DFT results

We ran r2SCAN meta-GGA on HfPd₁₄Al in P4/mmm, No. 123 and found that its field gradient Vzz (Hf) is -3.68 ×10²¹ V/m², its field gradient's asymmetry (Hf) is 0.00, its quadrupole coupling size (Hf) is 299 MHz, its highest NQR line (Hf) is 64.2 MHz, its field gradient Vzz (Al) is -0.47 ×10²¹ V/m² and its field gradient's asymmetry (Al) is 0.00. We ran r2SCAN meta-GGA on MgCuAl in Imma, No. 74 and found that its field gradient Vzz (Mg) is 0.34 ×10²¹ V/m², its field gradient's asymmetry (Mg) is 0.92, its quadrupole coupling size (Mg) is 1.65 MHz, its highest NQR line (Mg) is 0.442 MHz, its field gradient Vzz (Cu) is -2.69 ×10²¹ V/m² and its field gradient's asymmetry (Cu) is 0.19. We ran r2SCAN meta-GGA on NbRhPt₄ in C2/m, No. 12 and found that its field gradient Vzz (Nb) is 3.94 ×10²¹ V/m², its field gradient's asymmetry (Nb) is 0.42, its quadrupole coupling size (Nb) is 30.5 MHz, its highest NQR line (Nb) is 5.01 MHz, its field gradient Vzz (Rh) is 3.23 ×10²¹ V/m² and its field gradient's asymmetry (Rh) is 0.13. We ran r2SCAN meta-GGA on CeNi₉Si₄ in I4/mcm, No. 140 and found that its field gradient Vzz (Si) is -1.67 ×10²¹ V/m² and its field gradient's asymmetry (Si) is 0.81. When RbAs₄O₆I in P6/mmm, No. 191 is calculated with r²SCAN+rVV10, the field gradient Vzz (I) is 4.00 ×10²¹ V/m², the field gradient's asymmetry (I) is 0.00, the quadrupole coupling size (I) is 66.6 MHz and the highest NQR line (I) is 20.0 MHz. We ran r2SCAN meta-GGA on Cs₂Sn(IO₃)₆ in R3̄, No. 148 and found that its field gradient Vzz (Cs) is 3.93 ×10²¹ V/m², its field gradient's asymmetry (Cs) is 0.00, its quadrupole coupling size (Cs) is 0.326 MHz, its highest NQR line (Cs) is 0.070 MHz, its field gradient Vzz (Sn) is -0.92 ×10²¹ V/m² and its field gradient's asymmetry (Sn) is 0.00. When ZrSnS₄ in C2/m, No. 12 is calculated with r²SCAN+rVV10, the field gradient Vzz (Zr) is 4.66 ×10²¹ V/m², the field gradient's asymmetry (Zr) is 0.28, the quadrupole coupling size (Zr) is 19.9 MHz, the highest NQR line (Zr) is 5.87 MHz, the field gradient Vzz (Sn) is 5.06 ×10²¹ V/m² and the field gradient's asymmetry (Sn) is 0.15. We ran r2SCAN meta-GGA on Sr₂Rh₄Sb₃ in Cmce, No. 64 and found that its field gradient Vzz (Sr) is 3.34 ×10²¹ V/m², its field gradient's asymmetry (Sr) is 0.17, its quadrupole coupling size (Sr) is 24.6 MHz and its highest NQR line (Sr) is 4.10 MHz. When LaPd₆Al in P4/mmm, No. 123 is calculated with r2SCAN meta-GGA, the field gradient Vzz (La) is -2.58 ×10²¹ V/m², the field gradient's asymmetry (La) is 0.00, the quadrupole coupling size (La) is 12.9 MHz, the highest NQR line (La) is 2.76 MHz, the field gradient Vzz (Al) is -0.66 ×10²¹ V/m² and the field gradient's asymmetry (Al) is 0.00. We ran r²SCAN+rVV10 on KCmGeS4 in P21 and found that its field gradient Vzz (K) is 0.85 ×10²¹ V/m², its field gradient's asymmetry (K) is 0.23, its quadrupole coupling size (K) is 1.25 MHz, its highest NQR line (K) is 0.628 MHz, its field gradient Vzz (Ge) is -2.93 ×10²¹ V/m² and its field gradient's asymmetry (Ge) is 0.64. We ran r²SCAN+U on Y2NiF8 in C2/m and found that its field gradient Vzz (Y) is 7.84 ×10²¹ V/m², its field gradient's asymmetry (Y) is 0.72, its field gradient Vzz (Ni) is -5.78 ×10²¹ V/m², its field gradient's asymmetry (Ni) is 0.07, its quadrupole coupling size (Ni) is 22.6 MHz and its highest NQR line (Ni) is 11.3 MHz. When Mg₂FeNbO₆ in R3, No. 146 is calculated with r²SCAN+U, the field gradient Vzz (Fe) is 3.67 ×10²¹ V/m², the field gradient's asymmetry (Fe) is 0.00, the field gradient Vzz (Nb) is 4.19 ×10²¹ V/m², the field gradient's asymmetry (Nb) is 0.00, the quadrupole coupling size (Nb) is 32.4 MHz and the highest NQR line (Nb) is 5.41 MHz. We ran r2SCAN meta-GGA on Sc2HfZn3 in P4/mmm and found that its field gradient Vzz (Sc) is -0.81 ×10²¹ V/m², its field gradient's asymmetry (Sc) is 0.00, its quadrupole coupling size (Sc) is 4.30 MHz, its highest NQR line (Sc) is 0.922 MHz, its field gradient Vzz (Hf) is 7.17 ×10²¹ V/m² and its field gradient's asymmetry (Hf) is 0.00. When Cr₂FeB₂ in P4/mbm, No. 127 is calculated with r2SCAN meta-GGA, the field gradient Vzz (B) is 0.07 ×10²¹ V/m², the field gradient's asymmetry (B) is 0.11, the quadrupole coupling size (B) is 0.073 MHz and the highest NQR line (B) is 0.036 MHz. When Ca₂Pd₄AgSb₃ in P4̄m2, No. 115 is calculated with r2SCAN meta-GGA, the field gradient Vzz (Ca) is 0.52 ×10²¹ V/m², the field gradient's asymmetry (Ca) is 0.08, the quadrupole coupling size (Ca) is 0.513 MHz, the highest NQR line (Ca) is 0.110 MHz, the field gradient Vzz (Ag) is 4.94 ×10²¹ V/m² and the field gradient's asymmetry (Ag) is 0.00. When SmRu₂Ge₂ in I4/mmm, No. 139 is calculated with r2SCAN meta-GGA, the field gradient Vzz (Ru) is 4.41 ×10²¹ V/m², the field gradient's asymmetry (Ru) is 0.00, the quadrupole coupling size (Ru) is 49.1 MHz, the highest NQR line (Ru) is 14.7 MHz, the field gradient Vzz (Ge) is 7.60 ×10²¹ V/m² and the field gradient's asymmetry (Ge) is 0.00.